TaBeB in P$\bar{6}$m2, hexagonal
functional: GGA-PBEsol
twice the first moment of the Eliashberg function α²F(ω): 150 meV²
logarithmic average phonon frequency ω$_{log}$: 30.8 meV

L10 PtCd
functional: GGA-PBEsol
twice the first moment of the Eliashberg function α²F(ω): 22 meV²
logarithmic average phonon frequency ω$_{log}$: 10.0 meV

SrZnIn$_3$ in I4mm, tetragonal
functional: r²SCAN
twice the first moment of the Eliashberg function α²F(ω): 41.8 meV²
ω$_{log}$ (r2SCAN): 10.0 meV

iridium zinc boride (Ir2ZnB2) in I4/mmm, tetragonal
functional: GGA-PBEsol
twice the first moment of the Eliashberg function α²F(ω): 150 meV²
logarithmic average phonon frequency ω$_{log}$: 17.1 meV